[transition-state theory on ωB97M-V//r²SCAN+rVV10] a-SiO2 slab with 4.1 surface OH per nm², (1,3-cyclohexadiene)(p-cymene)ruthenium adsorbed on a full inhibitor layer of bis(dimethylamino)dimethylsilane (bound by SiMe2(NMe2)2 + H* → SiC4H12N* + C2H7N; 2.1 per nm²), 1.45 nm² periodic slab model (remark: not checked against measurements; one patch of a glass that a learned potential made; the slab has a lower form; with estimated vibrations): Arrhenius activation energy E_a,des for desorption of the intact molecule, T = 250 °C = 0.97 eV, log10 of the molecular desorption rate constant in s⁻¹ at 150 °C = 7.4, log10 of the molecular desorption rate constant in s⁻¹ at 250 °C = 9.6, log10 of the molecular desorption rate constant in s⁻¹ at 350 °C = 11.1